First-principles data

## a-SiO₂ with a surface OH coverage of 4.1 per nm², reaction O-[C3H9Si]* + Ru(EtCp)(dmpd) → O-Ru(EtCp)* + [C3H9Si]dmpd (Ru(EtCp)(dmpd) = (2,4-dimethylpentadienyl)(ethylcyclopentadienyl)ruthenium) at a full inhibitor layer of (dimethylamino)trimethylsilane (bound by SiMe3(NMe2) + H* → SiC3H9* + C2H7N; 2.8 per nm²), less one molecule per cell,, 1.45 nm² of surface per supercell
rev-vdW-DF2//r²SCAN+rVV10 results
remark: not checked against measurements; a higher saddle may lie on the way; from a constrained structure, not a true saddle; one patch of a glass that a learned potential made; the slab has a lower form
transition-state energy (relative to the separated reactants): 2.17 eV
activation barrier (from the adsorbed state): 2.87 eV

## amorphous Si₃N₄, surface groups: 4.3 NH₂/nm² + 4.3 NH/nm², reaction N-H* + Ru(EtCp)(dmpd) → N-Ru(EtCp)* + Hdmpd (Ru(EtCp)(dmpd) = (2,4-dimethylpentadienyl)(ethylcyclopentadienyl)ruthenium) at a full inhibitor layer of acetylacetone (enol) (bound by Hacac + NH2* → C5H7O2* + NH3; 3.4 per nm²), less one molecule per cell,, 1.16 nm² of surface per supercell
r²SCAN+rVV10 results
remark: not checked against measurements; a higher saddle may lie on the way; from a constrained structure, not a true saddle; its edge-sharing tetrahedra may be unusually reactive; one patch of a glass that a learned potential made; the constraint may raise the top; the slab has a lower form
transition-state energy (relative to the separated reactants): 2.04 eV
shift of the transition-state energy by the inhibitor (inhibited less uninhibited surface, each at its best site): 1.73 eV

## clean ruthenium (0001) surface, reaction Ta(NMe2)5 → Ta(NMe2)4* + NMe2* (Ta(NMe2)5 = pentakis(dimethylamido)tantalum) at a full inhibitor layer of butanethiol (bound by BuSH → C4H9S* + ½ H2; 5.7 per nm²), 1.57 nm² of surface per supercell
r²SCAN+rVV10 results
remark: not checked against measurements; a surface atom is drawn up, over an unknown barrier; the top may be a constrained point on the way into the layer
transition-state energy (relative to the separated reactants): 6.54 eV
shift of the transition-state energy by the inhibitor (inhibited less uninhibited surface, each at its best site): 8.86 eV

## a-Al₂O₃ with a surface OH coverage of 7.2 per nm², reaction O-H* + MoO2Cl2 → O-MoO2Cl* + HCl at a full inhibitor layer of butylphosphonic acid (bound by BuPO3H2 + OH* → PC4H10O3* + H2O; 5.4 per nm²), less one molecule per cell,, 1.11 nm² of surface per supercell
rev-vdW-DF2//r²SCAN+rVV10 results
remark: not checked against measurements; a higher saddle may lie on the way; one patch of a glass that a learned potential made; the reference layer relaxed to a lower form; the slab has a lower form
transition-state energy (relative to the separated reactants): 0.08 eV
activation barrier (from the adsorbed state): 0.97 eV